DFT results

formula	symmetry	system	method	remark	result
Pb5HgTe6 (010)	C2/m	20.3 Å slab	hybrid DFT (HSE06)	-	calculated direct gap Eg,dir 0.760 eV
SrIrCoB2	I-4m2	-	BEEF-vdW	doubtful: it includes the strain energy of another functional's geometry	E_f -0.40 eV atom⁻¹